Simulation summary

Compound	Symmetry	Case	Method	Remark	Result
rhombohedral Al2PAs(11-20) surface	#160	9.9 Å film	PBE+D4	-	valence band maximum below the vacuum level 5.46 eV
trigonal NiCoTiSi6	#156	neutral interstitial H (H_i), 36-atom cell, from the pure elements	PET-OMAD-S (machine-learned potential)	-	formation energy 0.10 eV
orthorhombic CrTiSi2(100) surface	#44	8.9 Å film	GGA-PBE	doubtful	density of states within about 0.2 eV of the Fermi energy 0.693 states/eV per atom
orthorhombic Mo2GeSi3	#38	-	LDA	-	density of states within about 0.4 eV of the Fermi energy 0.156 states/eV per atom
trigonal ZnCdMgO3(11-20) surface	#156	8.4 Å film	vdW-DF-C09	-	CBM depth below vacuum 4.20 eV
HfSTe	-	vanadium incorporated on the Hf sublattice in a sheet, under +2% of biaxial strain in its plane, 14.3% V	HSEsol	doubtful: the k-mesh, or the interpolation on it, may be too coarse	CBM depth below vacuum 5.12 eV
monoclinic Si2CGe	#8	-	PET-OMat-S (machine-learned potential)	-	V/N 15.4 Å3/atom
marcasite-type copper diselenide(010) surface	-	12.5 Å film	GGA-PBE	-	surface energy per unit area 0.14 J/m²
PbCdTe2	Pmn21	-	PET-OMAD-S (machine-learned potential)	doubtful: it relaxed to a cell whose proportions differ from the given one's by over 8%	bulk modulus K 26 GPa
trigonal Si2GeSn	#156	Pb incorporated on the Sn sublattice (Pb_Sn), 1 in 9	GGA-PBE	-	density of states within about 0.4 eV of the Fermi energy 0.098 states/eV per atom
WMoN2	P63/mmc	O substituting for N, 1 in 16	LDA	-	density of states within about 0.4 eV of the Fermi energy 0.408 states/eV per atom
Cu2GaInO4	P-3m1	-	SevenNet-l3i5 (machine-learned potential)	-	V/N 12.7 Å3/atom